r2SCAN with HSE06 band edges predicts that Hf2Ni on ZnO(10-10) (remark: this method failed its lab check) has a Schottky barrier Φn of -0.47 eV and a Schottky barrier Φp of 2.96 eV.

r2SCAN+rVV10 with HSE06 band edges gives F-43m CdTe (110) covered by P63/mmc RhTe (10-10) (remark: this method failed a lab check: a barrier's change between two metals on one substrate) a Schottky barrier Φn of 0.50 eV and a Schottky barrier Φp of 0.80 eV.